2H-niobium(IV) sulfide, Ge substituting for S, 25% Ge | HSE06 hybrid DFT | near-Fermi-level density of states (DOS, window half-width ≈ 0.4 eV): 0.404 states/eV per atom
CaMgAgGa (F-43m) | r²SCAN+SOC | near-Fermi-level density of states (DOS, window half-width ≈ 0.4 eV): 0.414 states/eV per atom
U3Sb4 (uranium antimonide) (I-43d, cubic), Ta substituting for U, 1 in 12 | DFT (PBEsol) | substitution energy E_sub: 1.23 eV
Mg2Pd4AuBi intermetallic (R-3m, rhombohedral), (11-20) face, 9.1 Å film | HSE06 hybrid DFT (remark: doubtful: it includes the strain energy of another functional's geometry) | surface formation energy: 0.88 J/m^2
Zr4IrGa intermetallic (P4/mcc, tetragonal), neutral Zr vacancy, 24-atom cell | r²SCAN+SOC | near-Fermi-level density of states (DOS, window half-width ≈ 0.4 eV): 1.047 states/eV per atom
pentacopper silicide (Cu5Si) (P-62m, hexagonal), (10-10) face, 3.8 Å film | r2SCAN meta-GGA | surface formation energy: 1.68 J/m^2
antifluorite magnesium methanide, Mn substituting for Mg, 1 in 32 | DFT-LDA | total spin magnetic moment of the cell: 5.001 Bohr magnetons | maximum local spin moment: 3.720 Bohr magnetons
CaCo5 (P6/mmm) | DFT (PBEsol) | near-Fermi-level density of states (DOS, window half-width ≈ 0.4 eV): 1.385 states/eV per atom | degree of spin polarisation around E_F: -74.47 % | maximum local spin moment: 1.682 Bohr magnetons